Compound, Space group, Functional, Result
CuTa2O6, Pmmm, r2SCAN+U, dNN(Ta–O) 1.92 angstrom; dNN(Cu–O) 1.96 angstrom
KMnSnCl5, C2/c, DFT-HSE06, largest unsigned sphere-projected magnetic moment among manganese sites 4.34 μB